Calculated properties

Task: estimate the DFT (r2SCAN) result for Pt_In in zinc-blende InN (1 of 27 replaced) (remark: doubtful: the run may have ended in a false, metastable or unconverged electronic or spin state).
Answer: average distance from the dopant site to its 4 nearest neighbors 2.092 Å and atomic volume change ΔΩ/Ω0 -0.234 %

Q: What does DFT (PBEsol) give for P_O in cubic Gd2O3 (1 of 24 replaced) (remark: doubtful: a label or description may not fit the structure that was computed)?
A: The average distance from the dopant site to its 4 nearest neighbors is 2.566 Å.

Q: What does DFT (r2SCAN) give for N_C (site 6 of 6) in C3 Ge1 Si3 Sn1 [P1, triclinic] (1 of 12 replaced) (remark: doubtful: a label or description may not fit the structure that was computed)?
A: The average distance from the dopant site to its 4 nearest neighbors is 2.053 Å.

Task: estimate the DFT (PBEsol) result for K_Mo in Mo1 O5 V1 [P4/n, tetragonal] (1 of 4 replaced).
Answer: average distance from the dopant site to its 4 nearest neighbors 2.479 Å and atomic volume change ΔΩ/Ω0 -2.919 %

Q: What does hybrid DFT (HSE06) give for Se substituting for Ge in thortveitite-type Sc2Ge2O7 [C2/m] (1 in 8) (remark: doubtful: a label or description may not fit the structure that was computed)?
A: The average distance from the dopant site to its 4 nearest neighbors is 1.894 Å.

Task: estimate the hybrid DFT (HSE06) result for Ta_V (site 2 of 2) in Ag2 O11 V4 [P-1, triclinic] (1 of 8 replaced).
Answer: average distance from the dopant site to its 4 nearest neighbors 1.916 Å

Q: What does DFT (r2SCAN) give for Ca substituting for Te in alpha-TeO2 [P41212] (1 in 8)?
A: The average distance from the dopant site to its 4 nearest neighbors is 2.327 Å and the atomic volume change ΔΩ/Ω0 is -0.501 %.

Task: estimate the DFT (r2SCAN) result for Cd_In in chalcopyrite CuInTe2 (1 of 8 replaced).
Answer: average distance from the dopant site to its 4 nearest neighbors 2.821 Å and atomic volume change ΔΩ/Ω0 -0.410 %